First-principles data

* NiIrO4 (Cmmm): r2SCAN+U DOS(EF) (with SOC) 0.08 per eV per atom
* Ca₅Sr₂Ba₄ (C2/m, monoclinic): r2SCAN net spin moment 0.00 μB per atom
* Al₅Ir (I4/mcm, tetragonal), 193Ir Mössbauer spectrum: r2SCAN electric quadrupole splitting at the iridium nucleus 0.74 mm/s, principal EFG component Vzz at the Ir site 4.81 ×10²¹ V/m², Ir quadrupolar asymmetry parameter ηQ 0.00
* Na2TlOsBr8 (P2/m): r2SCAN+rVV10 shifted to the HSE06 gap RI at 589 nm 1.99
* amorphous Al-La-Si-O (cation ratio Al:La:Si = 74:19:7): r2SCAN+U with HSE06's shift (remark: a learned potential made the glass) calculated band gap energy by the Tauc method 6.046 eV, refractive index at a wavelength of 633 nm 1.752
* In₂CuAgSe₄ (I4̄2m, tetragonal): HSE06 + SOC intrinsic electron or hole concentration at 300 K 3.7e+13 per cm³, intrinsic electron or hole concentration at 600 K 3.8e+16 per cm³
* GaMnRh₂ (P4/mmm, tetragonal): r2SCAN + SOC MAE/V 0.22 MJ/m³, E_MCA 0.076 meV per magnetic atom
* Cs3KAu6S5 (P31m), 197Au Mössbauer spectrum: r2SCAN+rVV10 electric quadrupole splitting at the gold nucleus -5.87 mm/s, principal EFG component Vzz at the Au site -55.3 ×10²¹ V/m², Au quadrupolar asymmetry parameter ηQ 0.11